Calculated properties

formula	case	method	remark	ΔPE at 11.8 fs [eV]	ΔPE at 25.3 fs [eV]	ΔPE at 38.8 fs [eV]	ΔPE at 56.8 fs [eV]	ΔPE at 75.95 fs [eV]	ΔPE at 101.45 fs [eV]
hydroxylated monoclinic HfO2(-111), with 2.3 terminal OH and 2.3 bridging OH per nm², then modified (OH replaced by F: 3.1 per nm²)	recoil ejection of HfF from the surface, kick along the outward normal to the group HfF as a whole with ligands that it shared with its neighbours, which has 6 Hf-O and 1 F-Hf bonds to the surface and whose Hf lies 2.01 Å below the highest atom, 1.31 nm² cell at 0 K, one trajectory after a recoil of 20.18 eV	r2SCAN molecular dynamics	may be off, as the trajectory didn't conserve energy well	2.14	4.97	6.54	8.79	11.05	11.80